Computed values

Mo2CoNi2Si4 (P-3m1), (10-10) surface, 13.0 Å film; HSEsol; computed band gap: 0.00 eV
HoRh2B2C (No. 139); HSE06 hybrid DFT (remark: not the ground state); computed band gap: 0.00 eV
V2Sn (No. 139), (100) surface, 8.1 Å slab; r2SCAN+rVV10; computed band gap: 0.00 eV
SrIr2As2 (No. 139), (100) surface, 8.1 Å slab; vdW-DF-cx; computed band gap: 0.00 eV
Li2RaGeSe4 (No. 121), (100) surface, 7.0 Å slab; MS0; computed band gap: 2.57 eV
IrCuZnGa (No. 119), (100) surface, 9.5 Å slab; TM; computed band gap: 0.00 eV
InAl2GaP2Sb2 (P1); r2SCAN meta-GGA; computed band gap: 1.38 eV
Li2PtBr6 (P-31m), sheet, 1 layer; HSE06+D3; computed band gap: 3.18 eV